Crystal	Symmetry	System	Functional	Computed E_g [eV]
TiW(100) surface	Cmmm, #65	film thickness 11.0 Å	DFT-PBEsol	0.00